First-principles data

Crystal, Case, Theory, Remark, Result
"Te-doped InP (F-43m, 6.25% of P sites substituted, 1.2×10²¹ cm⁻³)", "periodic dopant array, charge state q = 0, cell fixed to the undoped r2SCAN+rVV10 lattice, no SOC", TASK on r²SCAN geometries, not checked against measurements, "band velocity at EF normalised to the undoped value after correction for band folding by the dopant array 1.02; unfolded spectral weight at the Fermi wave vector kF 88 %; contribution of tellurium orbitals to the band on the Fermi surface (FS) 1.7 %; projection of the pristine host band onto the atom the dopant replaces, at the Fermi surface 2.9 %"
Fd-3m Ge_(1−x)B_x with x = 1.85% (8.1×10²⁰ substitutional B atoms per cm³), "periodic dopants in charge state q = 0, undoped lattice parameters from r2SCAN, w/o SOC, CB edge taken as Ec(L)", HSE06 on r²SCAN geometries, not checked against measurements, "band velocity at EF normalised to the undoped value after correction for band folding by the dopant array 1; unfolded spectral weight at the Fermi wave vector kF 99 %; contribution of boron orbitals to the band on the Fermi surface (FS) 1.4 %; projection of the pristine host band onto the atom the dopant replaces, at the Fermi surface 1.9 %"
Fd-3m Si_(1−x)Ge_x with x = 0.781% (3.9×10²⁰ substitutional Ge atoms per cm³), "periodically repeated neutral dopants, lattice constants fixed at the undoped r2SCAN values, no SOC", TASK on r²SCAN geometries, not checked against measurements, "conduction band velocity normalized to the undoped band's at the level one electron per dopant would reach (corrected for the dopant array's band folding) 1; conduction-band spectral weight after unfolding, at the energy one electron per impurity atom would reach 99 %; proportion of conduction-band wavefunction weight on Ge sites at EF assuming one electron per dopant 1.0 %; percentage contribution of the replaced atom to the undoped conduction band, at the level it would fill to if each dopant gave one electron 0.8 %"
"SnO2 (tetragonal, P42/mnm) with 1.04% F occupancy of the O site (5.7×10²⁰ cm⁻³)", "periodically repeated neutral dopants, lattice constants fixed at the undoped r2SCAN values, no SOC", LAK on r²SCAN geometries, not checked against measurements, "band velocity at EF normalised to the undoped value after correction for band folding by the dopant array 1; unfolded spectral weight at the Fermi wave vector kF 98 %; contribution of fluorine orbitals to the band on the Fermi surface (FS) 0.4 %; projection of the pristine host band onto the atom the dopant replaces, at the Fermi surface 0.4 %"
"ZnO:Sr (P63mc, [Sr] = 2.6×10²¹ cm⁻³, 6.25% of Zn sites)", "periodically repeated neutral dopants, lattice constants fixed at the undoped r2SCAN values, no SOC", LAK on r²SCAN geometries, not checked against measurements, "conduction band velocity normalized to the undoped band's at the level one electron per dopant would reach (corrected for the dopant array's band folding) 1.02; conduction-band spectral weight after unfolding, at the energy one electron per impurity atom would reach 88 %; proportion of conduction-band wavefunction weight on Sr sites at EF assuming one electron per dopant 1.2 %; percentage contribution of the replaced atom to the undoped conduction band, at the level it would fill to if each dopant gave one electron 2.7 %"
"zinc-blende SiC (3C, F-43m) with 3.12% Sn substitution on the Si sublattice (1.5×10²¹ dopants/cm³)", "periodically repeated neutral dopants, lattice constants fixed at the undoped r2SCAN values, no SOC", r²SCAN, not checked against measurements, "conduction band velocity normalized to the undoped band's at the level one electron per dopant would reach (corrected for the dopant array's band folding) 0.99; conduction-band spectral weight after unfolding, at the energy one electron per impurity atom would reach 97 %; proportion of conduction-band wavefunction weight on Sn sites at EF assuming one electron per dopant 3.2 %; percentage contribution of the replaced atom to the undoped conduction band, at the level it would fill to if each dopant gave one electron 2.3 %"
P-4m2 phase of Si3Ge with nitrogen substituted for 2.08% of its silicon atoms (7.5×10²⁰ dopants per cm³), "ordered alloy, periodic array of neutral dopants, site beside 4 Si, at the undoped r2SCAN lattice, site symmetry m, no spin-orbit coupling", HSE06 on r²SCAN geometries, not checked against measurements, "conduction band velocity normalized to the undoped band's at the level one electron per dopant would reach (corrected for the dopant array's band folding) 0.74; conduction-band spectral weight after unfolding, at the energy one electron per impurity atom would reach 65 %; proportion of conduction-band wavefunction weight on N sites at EF assuming one electron per dopant 3.1 %; percentage contribution of the replaced atom to the undoped conduction band, at the level it would fill to if each dopant gave one electron 1.5 %"
SnO2 (P42/mnm) with Nb on 2.08% of the Sn sites (5.7×10²⁰ cm⁻³), "periodic array of neutral dopants, at the undoped r2SCAN lattice, no spin-orbit coupling", TASK on r²SCAN geometries, "not checked against measurements; dopant states pin the Fermi level, so the carrier count is an estimate", "conduction band velocity normalized to the undoped band's at the level one electron per dopant would reach (corrected for the dopant array's band folding) 0.98; conduction-band spectral weight after unfolding, at the energy one electron per impurity atom would reach 94 %; proportion of conduction-band wavefunction weight on Nb sites at EF assuming one electron per dopant 2.1 %; percentage contribution of the replaced atom to the undoped conduction band, at the level it would fill to if each dopant gave one electron 1.2 %"
"Zn-doped InAs (F-43m, 6.25% of In sites substituted, 1.1×10²¹ cm⁻³)", "periodic dopant array, charge state q = 0, cell fixed to the undoped r2SCAN+rVV10 lattice, no SOC", r²SCAN, not checked against measurements, "band velocity at EF normalised to the undoped value after correction for band folding by the dopant array 0.99; unfolded spectral weight at the Fermi wave vector kF 95 %; contribution of zinc orbitals to the band on the Fermi surface (FS) 3.0 %; projection of the pristine host band onto the atom the dopant replaces, at the Fermi surface 1.7 %"
InAs (F-43m) with Sn on 1.56% of the In sites (2.8×10²⁰ cm⁻³), "periodic array of neutral dopants, at the undoped r2SCAN+rVV10 lattice, no spin-orbit coupling", r²SCAN, not checked against measurements, "band velocity at EF normalised to the undoped value after correction for band folding by the dopant array 0.95; unfolded spectral weight at the Fermi wave vector kF 89 %; contribution of tin orbitals to the band on the Fermi surface (FS) 6.7 %; projection of the pristine host band onto the atom the dopant replaces, at the Fermi surface 1.0 %"
"P-doped SiGe (F-43m, 6.25% of Ge sites substituted, 1.5×10²¹ cm⁻³)", "ordered alloy, neutral dopants in a periodic supercell, undoped r2SCAN lattice parameters, without SOC", r²SCAN, not checked against measurements, "band velocity at EF normalised to the undoped value after correction for band folding by the dopant array 0.98; unfolded spectral weight at the Fermi wave vector kF 94 %; contribution of phosphorus orbitals to the band on the Fermi surface (FS) 6.7 %; projection of the pristine host band onto the atom the dopant replaces, at the Fermi surface 3.2 %"
"Sb-doped ZnO (P63mc, 2.08% of Zn sites substituted, 8.8×10²⁰ cm⁻³)", "non-SOC calculation, ordered array of charge-neutral dopants, undoped r2SCAN cell parameters, dopant point group 3m", TASK on r²SCAN geometries, "not checked against measurements; another form is close in energy, and other methods may prefer it", "band velocity at EF normalised to the undoped value after correction for band folding by the dopant array 0.89; unfolded spectral weight at the Fermi wave vector kF 84 %; contribution of antimony orbitals to the band on the Fermi surface (FS) 4.6 %; projection of the pristine host band onto the atom the dopant replaces, at the Fermi surface 1.0 %"
Fd-3m Si_(1−x)Bi_x with x = 1.56% (7.7×10²⁰ substitutional Bi atoms per cm³), "periodically repeated neutral dopants, lattice constants fixed at the undoped r2SCAN values, no SOC", LAK on r²SCAN geometries, "not checked against measurements; the mass is rough, as the band is strongly mixed", band velocity at EF normalised to the undoped value after correction for band folding by the dopant array 0.98
P-4m2 phase of Si3Ge with arsenic substituted for 2.08% of its germanium atoms (2.5×10²⁰ dopants per cm³), "ordered alloy, neutral dopants in a periodic supercell, undoped r2SCAN lattice parameters, without SOC", r²SCAN, not checked against measurements, "band velocity at EF normalised to the undoped value after correction for band folding by the dopant array 1; unfolded spectral weight at the Fermi wave vector kF 94 %; contribution of arsenic orbitals to the band on the Fermi surface (FS) 3.2 %; projection of the pristine host band onto the atom the dopant replaces, at the Fermi surface 0.9 %"
4H-SiC (space group P6₃mc) in which Al replaces 6.25% of the Si atoms (3.0×10²¹ cm⁻³), "ordered array of neutral impurities on hexagonal (h) sites, 4 nearest-neighbor C, pure host's r2SCAN lattice, local symmetry 3m, spin-orbit coupling neglected", HSE06 on r²SCAN geometries, "not checked against measurements; another form is close in energy, and other methods may prefer it; the mass is rough, as the band is strongly mixed", band velocity at EF normalised to the undoped value after correction for band folding by the dopant array 0.89
3C-SiC (space group F-43m) with 1.56% of the C atoms replaced by As (7.6×10²⁰ cm⁻³), "periodically repeated neutral dopants, lattice constants fixed at the undoped r2SCAN values, no SOC", r²SCAN, not checked against measurements, "band velocity at EF normalised to the undoped value after correction for band folding by the dopant array 1.01; unfolded spectral weight at the Fermi wave vector kF 92 %; contribution of arsenic orbitals to the band on the Fermi surface (FS) 1.8 %; projection of the pristine host band onto the atom the dopant replaces, at the Fermi surface 0.4 %"